At the r²SCAN+rVV10 level, Pca2₁ ZrO2 with 6.25% Ga on cation sites, compensated by vacancies on 1.56% of O sites (clamped to the polar phase's (111) plane at +1% biaxial strain, in its own lowest orientation, one quasi-random Zr30Ga2O63 cell) shows an effective coordination number of gallium of 4.9, a d_mean(Ga), bond length of 1.965 Å, an effective coordination number of zirconium of 6.5, a d_mean(Zr), bond length of 2.142 Å, an effective coordination number of oxygen of 3.3 and a d_mean(O), bond length of 2.131 Å.